(101̄4)-oriented B6 Ba2 Ca1 O12 surface (space group #167), terminated by O (out of BaO), with Ba (out of BaO) and B beneath, from the bulk band edges | r2SCAN meta-GGA | ionization energy 7.02 eV
(013)-oriented Cu2 F8 Zr1 surface (space group #23), F-terminated, with F and F beneath, from the bulk band edges | r2SCAN meta-GGA | ionization energy 8.74 eV
NaTb(SO4)2·H2O (space group P3121), (11-20) surface, ending in 2 O (out of 3 O) over O2H2 and NaS2O4, from the bulk band edges | HSE06 hybrid DFT (remark: 4f levels left out) | ionization energy 8.84 eV
(110)-oriented Cu4 P8 Si1 surface (space group #88), Cu-terminated, with P, Cu and P beneath, from the bulk band edges | r2SCAN meta-GGA | ionization energy 5.63 eV
(110)-oriented K2NiF4-type SrLaCoO₄ surface (space group #107), terminated by half a plane of O, with SrLaCoO₂ beneath, from the bulk band edges | r²SCAN+U | ionization energy 5.63 eV
Ba3CaSb2O9 (space group C2/c), (001) surface, ending in half a plane of BaO over O and Sb, from the bulk band edges | HSE06 hybrid DFT | ionization energy 6.98 eV
(101̄0)-oriented Al3 Cl12 Tb1 surface (space group #151), terminated by 2 Cl, with 2 Al, 4 Cl, 2 Cl, Tb (out of TbCl₂) and 4 Cl beneath, from the bulk band edges | HSE06 hybrid DFT (remark: 4f levels left out) | ionization energy 9.51 eV
(001)-oriented ordered Mg₀.₅Cd₀.₅Te surface (space group #115), terminated by half a plane of Cd, with Te beneath, from the bulk band edges | HSE06 hybrid DFT | ionization energy 5.93 eV